formula & symmetry & system & experiment & functional & remark & result \\
\hline
Ba$_{2}$V$_{3}$O$_{9}$ & P2$_{1}$ & Se atom occupying an O lattice site (site 9 of 9), 1 in every 18 substituted & - & LC-ωPBE & - & calculated widest gap near the Fermi level 8.031 eV; calculated gap between filled and empty levels 8.031 eV; net spin moment of the cell 2 μB; largest spin moment on one atom 0.791 μB \\
CuBC$_{4}$N$_{4}$ & P$\bar{4}$3m & Ru atom occupying a Cu lattice site, 1 in every 4 substituted & - & DFT-PBEsol & doubtful & calculated widest gap near the Fermi level 1.470 eV \\
Ga$_{2}$O$_{3}$ & R3m & Sn atom occupying a Ga lattice site (5-fold site), 1 in every 14 substituted & undoped Ga2O3 (β, C2/m): band gap = 4.85 eV & WC & - & calculated widest gap near the Fermi level 1.386 eV; calculated gap between filled and empty levels 0.000 eV \\
MgV$_{2}$ZrO$_{6}$ & R3 & Ti atom occupying a vanadium lattice site (site 1 of 2), 1 in every 8 substituted & - & DFT-r2SCAN & - & calculated widest gap near the Fermi level 0.279 eV; calculated gap between filled and empty levels 0.168 eV \\